crystal; theory; remark; result
the (30-32)[1-210] symmetric tilt grain boundary in hcp Hf; PBEsol; "the same calculation in r2SCAN missed its lab check; may depend on the cell's size"; grain boundary energy 0.721 J/m²
[1-100](22-43) symmetric tilt GB (tilt axis, then GB plane) in hcp Zr; r2SCAN; "this method missed its lab check; may depend on the cell's size"; "grain boundary energy 0.611 J/m²; excess volume per area 0.07 Å"